First-principles data

With PBE, we obtain for rhombohedral aluminium carbide ((0001)-plane biaxial strain: +3%) a hole mass (harmonic mean over directions) of 0.674 m_e, an energy relative to the unstrained cell of 25.17 meV/atom and a mean in-plane stress, positive in tension of 10.88 GPa. With LDA, we obtain for Al2 Ga1 N4 Sc1 (Pm) (remark: doubtful) a hole mass (harmonic mean over directions) of 1.512 m_e. Calculations on Na4TeO5 (P-1) (-2.4% biaxial strain in the (100) plane) with PBE (remark: doubtful) yield a hole mass (harmonic mean over directions) of 6.914 m_e. With GFN1-xTB (tight binding), we obtain for Mo1 S8 W3 (Imm2) (-3% [100] uniaxial strain, lateral dimensions fixed) a hole mass (harmonic mean over directions) of 0.775 m_e, an energy relative to the unstrained cell of 10.03 meV/atom and a uniaxial stress, positive in tension of -6.538 GPa. Calculations on C2 N2 S2 Sr1 (C2/c) ((001)-plane biaxial strain: -2%) with r2SCAN yield a hole mass (harmonic mean over directions) of 1.793 m_e, an energy relative to the unstrained cell of 3.229 meV/atom and a mean in-plane stress, positive in tension of -1.213 GPa. With PBEsol, we obtain for C2 Hf1 Si1 (P3m1) a hole mass (harmonic mean over directions) of 0.794 m_e. Calculations on a sheet of Hf2ZrS2Se4 (+2.25% uniaxial strain in its plane, at right angles to a shortest lattice vector) with r2SCAN yield a hole mass (harmonic mean over directions) of 0.226 m_e, an energy relative to the unstrained cell of 4.559 meV/atom and a uniaxial stress, positive in tension of 1.573 N/m. Calculations on TlAsF6 (thallium hexafluoroarsenate) (R-3) (lattice parameters set to KAsF6 values) with PBEsol yield a hole mass (harmonic mean over directions) of 2.965 m_e.